Computed values

## Mn_6 on Ru(0001) with every fcc hollow filled by H, lowest-energy isomer identified, without surface reaction
RPBE results
remark: the same calculation in r2SCAN+rVV10 missed its lab check; a larger cell may hold a lower, longer shape; rests on an intact structure that is metastable against reacting with the surface
energy gain per atom on clustering of isolated adatoms (positive if clustering is favourable): 0.43 eV
E$_b$ = (E$_{slab}$ + n E$_{atom}$ − E$_{cluster}$/slab)/n: 2.46 eV
fragmentation energy, N → 4 + 2 atoms, both fragments adsorbed: 0.74 eV
fragmentation energy, N → 3 + 3 atoms, both fragments adsorbed: 0.56 eV

## supported Pd_5 cluster on θ-TaN(0001) terminated by a complete NH layer at the next N positions, lowest-energy isomer identified, without surface reaction
RPBE results
remark: the same calculation in r2SCAN+rVV10 missed its lab check; a lower flat form between the capping groups may have been missed; a cluster changed between flat and heaped in this method; an idealized termination
energy gain per atom on clustering of isolated adatoms (positive if clustering is favourable): 1.21 eV
detachment energy of one atom to an isolated adatom: 1.27 eV
E$_b$ = (E$_{slab}$ + n E$_{atom}$ − E$_{cluster}$/slab)/n: 1.55 eV

## 4-atom Sn cluster on H-passivated Si(111) with one H per surface Si atom, lowest-energy isomer identified, without surface reaction
rev-vdW-DF2 results
remark: the same calculation in r2SCAN+rVV10 missed its lab check; the intact adatom is only metastable; rests on an intact structure that is metastable against reacting with the surface; the flat form isn't level
energy gain per atom on clustering of isolated adatoms (positive if clustering is favourable): 1.64 eV
detachment energy of one atom to an isolated adatom: 2.54 eV

## a 5-atom Au cluster on bare RuO2(110), lowest form found, unreacted with the surface
RPBE results
remark: the same calculation in r2SCAN+rVV10 missed its lab check; the slab's magnetism may be an artefact
energy gain per atom on clustering of isolated adatoms (positive if clustering is favourable): 0.73 eV
detachment energy of one atom to an isolated adatom: 0.98 eV
excess energy per atom relative to the bulk metal: 0.58 eV
E$_b$ = (E$_{slab}$ + n E$_{atom}$ − E$_{cluster}$/slab)/n: 1.87 eV
fragmentation energy, N → 3 + 2 atoms, both fragments adsorbed: 0.14 eV

## Nb_3 cluster adsorbed on Ti(0001), lowest-energy isomer identified, without surface reaction
r2SCAN+rVV10 results
remark: this method missed its lab check; the slab's magnetism may be an artefact
energy gain per atom on clustering of isolated adatoms (positive if clustering is favourable): 0.58 eV
detachment energy of one atom to an isolated adatom: 1.05 eV
excess energy per atom relative to the bulk metal: 0.99 eV
E$_b$ = (E$_{slab}$ + n E$_{atom}$ − E$_{cluster}$/slab)/n: 5.77 eV

## cluster of 4 niobium atoms on adsorbate-free CoSi$_2$(111) whose surface is a Si-Co-Si trilayer, lowest-energy isomer identified, without surface reaction
RPBE results
remark: the same calculation in r2SCAN+rVV10 missed its lab check; rests on an intact structure that is metastable against reacting with the surface; the flat form isn't level
energy gain per atom on clustering of isolated adatoms (positive if clustering is favourable): -0.84 eV
excess energy per atom relative to the bulk metal: 0.39 eV
E$_b$ = (E$_{slab}$ + n E$_{atom}$ − E$_{cluster}$/slab)/n: 6.00 eV
fragmentation energy, N → 2 + 2 atoms, both fragments adsorbed: 0.82 eV

## Mg_2/C54-TiSi$_2$(001) (bare), lowest-energy isomer identified, without surface reaction
DFT-PBEsol results
remark: the same calculation in r2SCAN+rVV10 missed its lab check; rests on an intact structure that is metastable against reacting with the surface; the thin slab distorts; the surface is metastable, as it has a lower form
energy gain per atom on clustering of isolated adatoms (positive if clustering is favourable): 0.23 eV
detachment energy of one atom to an isolated adatom: 0.47 eV
excess energy per atom relative to the bulk metal: 0.30 eV
E$_b$ = (E$_{slab}$ + n E$_{atom}$ − E$_{cluster}$/slab)/n: 1.41 eV

## a 4-atom Ag cluster on Mo(110), with half a layer of O in threefold hollows (2×1), lowest form found, unreacted with the surface
r2SCAN+rVV10 results
remark: this method missed its lab check; a larger cell may hold a lower, longer shape
energy gain per atom on clustering of isolated adatoms (positive if clustering is favourable): 0.08 eV
detachment energy of one atom to an isolated adatom: -0.27 eV
excess energy per atom relative to the bulk metal: 0.70 eV
E$_b$ = (E$_{slab}$ + n E$_{atom}$ − E$_{cluster}$/slab)/n: 2.47 eV

## 2-atom Ni nanocluster on the (0001) face of 4H-SiC, with one hydrogen atom bound to each outermost silicon atom, putative global minimum, including any reaction with the surface
HSE06+D3(BJ)//r2SCAN+rVV10 results
remark: the same calculation in r2SCAN+rVV10 missed its lab check; it reacts with the surface, and a lower structure may well be missing
energy gain per atom on clustering of isolated adatoms (positive if clustering is favourable): 0.24 eV
E$_b$ = (E$_{slab}$ + n E$_{atom}$ − E$_{cluster}$/slab)/n: 2.42 eV

## a 5-atom Pd cluster on bare TiC(100), lowest form found, unreacted with the surface
r2SCAN+rVV10 results
remark: this method missed its lab check
energy gain per atom on clustering of isolated adatoms (positive if clustering is favourable): 0.42 eV
detachment energy of one atom to an isolated adatom: 0.50 eV
E$_b$ = (E$_{slab}$ + n E$_{atom}$ − E$_{cluster}$/slab)/n: 3.94 eV
fragmentation energy, N → 3 + 2 atoms, both fragments adsorbed: 0.74 eV

## zinc cluster (n = 2) on a bare MgO(100) substrate, lowest-energy isomer identified, without surface reaction
r2SCAN+rVV10 results
remark: this method missed its lab check
energy gain per atom on clustering of isolated adatoms (positive if clustering is favourable): 0.05 eV
detachment energy of one atom to an isolated adatom: 0.10 eV
excess energy per atom relative to the bulk metal: 1.34 eV
E$_b$ = (E$_{slab}$ + n E$_{atom}$ − E$_{cluster}$/slab)/n: 0.35 eV

## a 2-atom Mn cluster on Ag(111), lowest form found, unreacted with the surface
RPBE results
remark: the same calculation in r2SCAN+rVV10 missed its lab check; its magnetic state differs between methods
energy gain per atom on clustering of isolated adatoms (positive if clustering is favourable): 0.17 eV
detachment energy of one atom to an isolated adatom: 0.33 eV
E$_b$ = (E$_{slab}$ + n E$_{atom}$ − E$_{cluster}$/slab)/n: 1.57 eV

## a 4-atom Re cluster on bare AlN(10-10), lowest form found, unreacted with the surface
DFT-PBEsol results
remark: the same calculation in r2SCAN+rVV10 missed its lab check
energy gain per atom on clustering of isolated adatoms (positive if clustering is favourable): 2.43 eV
detachment energy of one atom to an isolated adatom: 3.53 eV
excess energy per atom relative to the bulk metal: 2.96 eV
E$_b$ = (E$_{slab}$ + n E$_{atom}$ − E$_{cluster}$/slab)/n: 5.83 eV
fragmentation energy, N → 2 + 2 atoms, both fragments adsorbed: 2.72 eV

## Ni_2 cluster adsorbed on Pt(111), lowest-energy isomer identified, without surface reaction
RPBE results
remark: the same calculation in r2SCAN+rVV10 missed its lab check
energy gain per atom on clustering of isolated adatoms (positive if clustering is favourable): 0.04 eV
detachment energy of one atom to an isolated adatom: 0.08 eV
excess energy per atom relative to the bulk metal: 0.70 eV
E$_b$ = (E$_{slab}$ + n E$_{atom}$ − E$_{cluster}$/slab)/n: 3.43 eV

## Bi4 cluster adsorbed on monolayer WS$_2$, lowest-energy isomer identified, without surface reaction
HSE06+D3(BJ)//r2SCAN+rVV10 results
remark: the same calculation in r2SCAN+rVV10 missed its lab check
energy gain per atom on clustering of isolated adatoms (positive if clustering is favourable): 1.88 eV
E$_b$ = (E$_{slab}$ + n E$_{atom}$ − E$_{cluster}$/slab)/n: 2.40 eV
fragmentation energy, N → 2 + 2 atoms, both fragments adsorbed: 3.26 eV

## a 5-atom Mo cluster on bare β-Si3N4(0001), lowest form found, unreacted with the surface
r2SCAN+rVV10 results
remark: this method missed its lab check; the intact adatom is only metastable; the surface is metastable, as it has a lower form; the flat form isn't level
energy gain per atom on clustering of isolated adatoms (positive if clustering is favourable): -0.18 eV

## zinc cluster (n = 4) on a bare GaAs(110) substrate, lowest-energy isomer identified, without surface reaction
DFT-PBEsol results
remark: the same calculation in r2SCAN+rVV10 missed its lab check; the flat form isn't level
energy gain per atom on clustering of isolated adatoms (positive if clustering is favourable): 0.01 eV
excess energy per atom relative to the bulk metal: 0.60 eV
E$_b$ = (E$_{slab}$ + n E$_{atom}$ − E$_{cluster}$/slab)/n: 0.98 eV
fragmentation energy, N → 2 + 2 atoms, both fragments adsorbed: 0.22 eV

## Zn_2/TiO$_2$(110) (rutile, clean surface), lowest-energy isomer identified, without surface reaction
rev-vdW-DF2 results
remark: the same calculation in r2SCAN+rVV10 missed its lab check; depends on the slab's thickness
energy gain per atom on clustering of isolated adatoms (positive if clustering is favourable): 0.19 eV
detachment energy of one atom to an isolated adatom: 0.37 eV
excess energy per atom relative to the bulk metal: 0.63 eV
E$_b$ = (E$_{slab}$ + n E$_{atom}$ − E$_{cluster}$/slab)/n: 0.48 eV

## In_2 cluster adsorbed on Ir(111), lowest-energy isomer identified, without surface reaction
DFT-PBEsol results
remark: the same calculation in r2SCAN+rVV10 missed its lab check
energy gain per atom on clustering of isolated adatoms (positive if clustering is favourable): 0.03 eV
detachment energy of one atom to an isolated adatom: 0.05 eV
E$_b$ = (E$_{slab}$ + n E$_{atom}$ − E$_{cluster}$/slab)/n: 3.62 eV

## zinc cluster (n = 6) on a bare TiN(100) substrate, lowest-energy isomer identified, without surface reaction
r2SCAN+rVV10 results
remark: this method missed its lab check; a larger cell may hold a lower, longer shape
energy gain per atom on clustering of isolated adatoms (positive if clustering is favourable): 0.66 eV
detachment energy of one atom to an isolated adatom: 1.19 eV
excess energy per atom relative to the bulk metal: 0.61 eV
E$_b$ = (E$_{slab}$ + n E$_{atom}$ − E$_{cluster}$/slab)/n: 1.08 eV
fragmentation energy, N → 4 + 2 atoms, both fragments adsorbed: 1.37 eV
fragmentation energy, N → 3 + 3 atoms, both fragments adsorbed: 1.81 eV

## Pd_2 supported on non-terminated Ge(100) with a p(2×2) buckled-dimer structure, putative global minimum, including any reaction with the surface
DFT-PBEsol results
remark: the same calculation in r2SCAN+rVV10 missed its lab check; an atom lies within the surface; the lowest form lies wholly beneath the top layer; it reacts with the surface, and a lower structure may well be missing
energy gain per atom on clustering of isolated adatoms (positive if clustering is favourable): -0.16 eV
excess energy per atom relative to the bulk metal: -0.15 eV
E$_b$ = (E$_{slab}$ + n E$_{atom}$ − E$_{cluster}$/slab)/n: 4.60 eV

## a 3-atom Zn cluster on a free monolayer of MoS2, with one top S in 16 missing, lowest form found, unreacted with the surface
r2SCAN+rVV10 results
remark: this method missed its lab check; each separated part has a vacancy of its own
energy gain per atom on clustering of isolated adatoms (positive if clustering is favourable): -0.08 eV
detachment energy of one atom to an isolated adatom: -0.21 eV

## Rh_5 on OH-covered monoclinic HfO$_2$($\bar{1}$11) (terminal OH: 2.3 nm⁻², bridging OH: 2.3 nm⁻²), lowest-energy isomer identified, without surface reaction
rev-vdW-DF2 results
remark: the same calculation in r2SCAN+rVV10 missed its lab check; may include a change of the surface itself
energy gain per atom on clustering of isolated adatoms (positive if clustering is favourable): 0.91 eV

## a 2-atom Co cluster on bare monoclinic WO3(001), lowest form found, unreacted with the surface
HSE06+D3(BJ)//r2SCAN+rVV10 results
remark: the same calculation in r2SCAN+rVV10 missed its lab check; may include a change of the surface itself; an atom lies within the surface
energy gain per atom on clustering of isolated adatoms (positive if clustering is favourable): -0.77 eV
detachment energy of one atom to an isolated adatom: -1.53 eV